Calculated properties

compound & symmetry & functional & width of the photon-energy range with indefinite permittivity [eV] & C*$_{ab}$ & L* value & CIELAB a* & CIELAB yellow-blue coordinate b* & lowest principal plasma energy [eV] \\
\hline
Mg$_2$AuIn & F-43m & r²SCAN & 0.00 & 0.00 & 91 & 0.00 & 0.00 & 6.48 \\
SrGe$_3$ & Pm-3m & r²SCAN & 0.00 & 2 & 93 & -1 & 1 & 4.83 \\